Simulation summary

Q: What does r²SCAN+rVV10 give for the band of the C-C stretch of CH2 bonded to two C (mixed with the bend of CH bonded to two C and Ir; 2 modes per cell) at the reacting site after the step O-H* + Ir(MeCp)(chd) → O-Ir(chd)* + MeCpH (chd = 1,3-cyclohexadiene) on SiO₂(101) (α-cristobalite, 4.9 single silanols/nm²) (cell area 1.6 nm²) (remark: such values missed their lab check in r2SCAN+rVV10; the product may have lower forms)?
A: The harmonic wave number of the lowest-energy mode in the band is 859 cm⁻¹, the ω_harm (highest mode of the band) is 884 cm⁻¹, the harmonic frequency ω seen with the IR field perpendicular to the surface plane is 877 cm⁻¹ and the ν̃_harm for in-plane polarised light is 872 cm⁻¹.

Q: What does r²SCAN+rVV10 give for the band of the bend of SiH bonded to three Si (4 modes per cell) at the reacting site after the step Si-H* + CoCp2 → Si-C5H5* + CoH(C5H5) on dimerized Si(100) slab (2×1 reconstruction, one terminal H per dimer atom) (cell area 1.2 nm²) (remark: the product may have lower forms)?
A: The harmonic wave number of the lowest-energy mode in the band is 596 cm⁻¹ and the ω_harm (highest mode of the band) is 660 cm⁻¹.

Q: What does r²SCAN+rVV10 give for the band of the antisymmetric deformation of CH3 bonded to Al (2 modes per cell) at the reacting site after the step AlMe3 → AlMe2* + Me* on bare Ru(0001) (1.0 nm² cell) (remark: such values missed their lab check in r2SCAN+rVV10; the product may have lower forms)?
A: The harmonic wave number of the lowest-energy mode in the band is 1428 cm⁻¹ and the ω_harm (highest mode of the band) is 1439 cm⁻¹.

Q: What does r²SCAN+rVV10 give for the band of the C-H stretch of CH bonded to two C and two Mo (4 modes per cell) at the reacting site after the step RuCp2 → Ru(C5H5)* + C5H5* on Mo(110) (clean) (cell area 1.1 nm²) (remark: such values missed their lab check in r2SCAN+rVV10; the product may have lower forms)?
A: The harmonic wave number of the lowest-energy mode in the band is 3110 cm⁻¹ and the ω_harm (highest mode of the band) is 3145 cm⁻¹.

Q: What does r²SCAN+rVV10 give for the band of the Si-N stretch of NH2 bonded to Si (2 modes per cell) at the reacting site after the step N-H* + SiPh(OMe)3 → N-SiPh(OMe)2* + MeOH on (0001)-oriented β-Si₃N₄ with 6.0 NH₂ and 6.0 NH surface species per nm² (cell area 1.5 nm²) (remark: such values missed their lab check in r2SCAN+rVV10; the product may have lower forms)?
A: The harmonic wave number of the lowest-energy mode in the band is 837 cm⁻¹, the ω_harm (highest mode of the band) is 849 cm⁻¹, the harmonic frequency ω seen with the IR field perpendicular to the surface plane is 848 cm⁻¹ and the ν̃_harm for in-plane polarised light is 841 cm⁻¹.